{"compound": "Co6 Ti7", "space_group": "R-3m, no. 166", "system": "(10-11) facet, 12.5 Å film", "method": "vdW-DF-C09", "mean density of states in a window of roughly ±0.2 eV centred on EF [states/eV per atom]": 1.252}